According to DD-r2SCAN, chlorine incorporated on the carbon sublattice in 4H-carborundum (ground-state configuration in each charge state) (remark: the spin is unsure; not checked against measurements) has a lowest principal value of the force dipole tensor at defect charge q = +1, Fermi level at the top of the valence band (positive when it dilates the crystal) of 12.1 eV, a middle eigenvalue of the elastic dipole tensor, charge state +1, EF at the valence band maximum (positive for lattice expansion) of 17.5 eV and a P_max(q = +1, EF = E_VBM), largest eigenvalue of the elastic dipole tensor (positive = expansion) of 22.3 eV.